Crystal & Space group & System & Functional & Remark & Energy relative to the P-3m1 order with 20% unlike pairs [meV/atom] \\
\hline
S₃SeW₂ & P-3m1 & P-3m1 ordering, 5% unlike pairs & r²SCAN+D3(BJ) & - & 0.120 \\
SSe₃W₂ & P-6m2 & - & PET-OMat-S (machine-learned potential) & doubtful: it includes the strain energy of another functional's geometry & 3.000 \\
Se₃TeW₂ & P3m1 & P3m1 ordering, 20% unlike pairs & DFT-LDA & doubtful: it includes the strain energy of another functional's geometry & -1.262 \\
Mo₂SeTe₃ & P-6m2 & P3m1 ordering, 15% unlike pairs & PET-MAD-S 1.6 (machine-learned potential) & doubtful: it includes the strain energy of another functional's geometry & 4.374 \\